DFT-LDA predicts that USiS in P4/nmm (biaxial ε_∥ = +1.6%, (001) plane) has a net moment of 0.52 μB per atom.